First-principles data

We ran HSE06 on r²SCAN+rVV10 geometries on the SnSe<sub>2</sub> monolayer supported on a polar α-In<sub>2</sub>Se<sub>3</sub>-like In<sub>2</sub>S<sub>3</sub> monolayer (1×1-on-1×1 heterostructure, misfit strain in the polar layer, its tetrahedral side in contact, its dipole directed toward SnSe<sub>2</sub>) (remark: not checked against measurements) and found that its E<sub>v</sub> relative to the top-surface vacuum level (maximum at k = 0.21 × ΓM from Γ) is -5.978 eV, its layer-projected weight of the valence band maximum (VBM) on layer 1 from the bottom is 100 %, its layer-projected weight of the valence band maximum (VBM) on layer 2 from the bottom is 0.00 %, its CBM at M vs. vacuum (top surface) is -5.055 eV, its contribution of layer 1 from the bottom to the conduction band minimum is 2 % and its contribution of layer 2 from the bottom to the conduction band minimum is 98 %.
When an O atom (bonded to 1 In and 2 Zn; 2.61 Å from the defect) at interstitial H (charge -1; as H on metal; nearest metals Zn at 1.7 Å, In at 2.0 Å, Zn at 2.4 Å, Ga at 3.2 Å and In at 3.2 Å) in amorphous 4:2:3 indium-gallium-zinc oxide is calculated with r2SCAN (remark: not checked against measurements; a learned potential made the glass; usually not the lowest form at this charge; without the cell's charged background, about 0.2 eV higher per unit of positive charge; with the core hole its sign may differ), the O 1s XPS binding energy shift (initial-state approximation) referenced to the mean of all O sites in the defect-free film is -0.77 eV and the initial-state O 1s core-level binding energy shift relative to the same atom in the defect-free structure is -0.43 eV.
When the gas-phase unimolecular decomposition of the WCl<sub>3</sub> cation to WCl<sub>2</sub> + Cl⁺ is calculated with ωB97M-V//ωB97X-D3(BJ) (remark: not checked against measurements; a ground state's spin is unsure), the ΔE<sub>diss</sub>(0 K) is 9.14 eV.
When the elementary step BBB* → B2* + B* at the Al/Ni-terminated (110) surface of NiAl is calculated with harmonic transition-state theory on r²SCAN+rVV10//rev-vdW-DF2 (remark: the same calculation in rev-vdW-DF2 missed its lab check on barriers; the surface itself rearranges; the saddle has no imaginary mode on a rigid slab), the base-10 logarithm of the per-site reverse rate constant in s⁻¹ at 300 °C and unit coverages is 3.3.